r2SCAN gives MgAu4Zn2 (I4/mmm) an interband ε2 (0.5 eV) of 152, an interband ε2 (0.75 eV) of 45, an interband ε2 (1 eV) of 24, an interband ε2 (1.25 eV) of 19, an interband ε2 (1.5 eV) of 24 and an interband ε2 (2 eV) of 15.
r2SCAN gives hexagonal CaRh2Ga3 (P6/mmm) a resistivity times mean free path along worst axis of 27.2 ×10⁻¹⁶ Ω m².